Simulation summary

We ran r2SCAN with half a core hole on the mean spectrum of 8 random O atoms in amorphous InGaZnO4 of low density (4.75 g/cm³) (defect-free, quenched sample 1, 1 eV broadening, energy scale calibrated to ZnO's measured peak) (remark: not checked against measurements; a learned potential made the glass) and found that its absorption cross-section at the only O K-edge peak is 0.97 Mb.